Simulation summary

With r2SCAN with HSE06 band edges, we obtain for Ag on the Zn site (AgZn) in indium gallium zinc oxide in R3m (remark: this method missed its lab check) a most positive stable charge of 1 e and a lowest value of q among the stable charge states of -1 e. With HSE, we obtain for the C interstitial (C_i) in HZO in P-1 (atomically ordered alloy) (remark: a further charge may be stable; a lower state may be missing; this method missed its lab check) a most positive stable charge of 4 e and a lowest value of q among the stable charge states of 0.00 e. With dielectric-dependent range-separated hybrid r2SCAN, we obtain for C_i (intralayer) in free-standing monolayer 2H-WS2 (remark: a further charge may be stable) a stable charge state, max. of 2 e and a smallest stable q (signed) of 0.00 e. With DD-RSH-CAM, we obtain for the Cu interstitial (Cu_i) in tetragonal perovskite barium titanate (remark: the perfect host is probably unstable at 0 K; a further charge may be stable; a lower state may be missing; this method missed its lab check) a most positive stable charge of 3 e and a lowest value of q among the stable charge states of 0.00 e. With HSE, we obtain for C on the Mo site (CMo) in molybdenite (molybdenum disulfide) in P63/mmc a most positive stable charge of 0.00 e. Calculations on N on the O site (NO) in polar orthorhombic zirconia (at the 4a Wyckoff position with 3 Zr + 1 O neighbours, average distance 2.23 Å) with r2SCAN with HSE06 band edges (remark: a further charge may be stable; a charge may not be stable; the carriers may be the host's own; this method missed its lab check) yield a most positive stable charge of 5 e. Calculations on B on Si's site in β-Si3N4 in P63/m with r2SCAN with HSE06 band edges (remark: this method missed its lab check) yield a most positive stable charge of 0.00 e and a lowest value of q among the stable charge states of -1 e. With DD-RSH-CAM, we obtain for Ta on the B site (TaB) in boron nitride in F-43m a most positive stable charge of 2 e and a lowest value of q among the stable charge states of 0.00 e.